First-principles data

When a surface Zr atom (bonded to 6 O, and to Br of the adsorbate; 1.6 Å below the adsorbate-free surface's top heavy atom) beside intact adsorbed HBr on hydroxyl-covered monoclinic ZrO2(-111) with a bridging OH density of 4.5 × 10¹⁴ cm⁻² (adsorption density 0.75 nm⁻²) is calculated with r2SCAN ΔSCF on r2SCAN+rVV10 geometries (remark: its lab check passed, but had no case like this; at best metastable, as a reacted form is lower; less sure for a transition metal in a compound), the Zr 3d5/2 core-level shift with respect to the substrate line is -0.22 eV, the Zr 3d5/2 initial-state shift vs. the substrate line is -0.31 eV and the final-state contribution to the Zr 3d5/2 core-level shift relative to the substrate peak is 0.09 eV.